Compound & Functional & Remark & Result \\
\hline
gas-phase reaction MoO2Cl2 + SiH4 → MoO2HCl + SiH3Cl & PBE0-D3(BJ) & not checked against measurements & single-step enthalpy barrier at 298 K from separated reactants 97.5 kJ/mol; activation entropy ΔS‡ at 298 K and 1 bar, elementary step, referenced to the isolated reactants -136 J/(mol K) \\
gas-phase reaction SiH3Me + H2O → SiH3(OH) + CH4 & CCSD(T)//PBE0-D3(BJ) & not checked against measurements; the barrier from the reactants' complex may be much higher & single-step enthalpy barrier at 298 K from separated reactants 197.0 kJ/mol \\